First-principles data

1. a-HfO₂ with a surface OH coverage of 6.7 per nm², (cyclopentadienyl)tris(dimethylamido)hafnium adsorbed on a full inhibitor layer of 1-octanethiol (bound by OctSH + OH* → C8H17S* + H2O; 4.2 per nm²), less one molecule per cell,, 1.19 nm² cell: ωB97M-V//r2SCAN+rVV10 (remark: not checked against measurements; one patch of a glass that a learned potential made) adsorption energy for molecular (undissociated) adsorption, negative if favourable -1.09 eV